Calculated properties

bare α-Al2O3(0001), surface Al atom (bonded to 3 O, and to F of the adsorbate; 0.2 Å above the adsorbate-free surface's top heavy atom) beside intact adsorbed CF3COOH, coverage 0.73 per nm² | r2SCAN ΔSCF on r2SCAN+rVV10 geometries (remark: its lab check passed, but had no case like this; at best metastable, as a reacted form is lower; a bond of the surface opens) | Al 2p3/2 binding energy shift relative to the substrate peak 0.27 eV | initial-state contribution to the Al 2p3/2 core-level shift relative to the substrate peak -0.22 eV | relaxation contribution to the Al 2p3/2 chemical shift with respect to the substrate peak 0.49 eV